* ordered Ta₀.₅Nb₀.₅W₃ (space group Pmmm): PBEsol volume 16.1 Å³ per atom
* GaAlSSe₂ (space group Cc): PET-OMAD-S (machine-learned potential) volume 23.5 Å³ per atom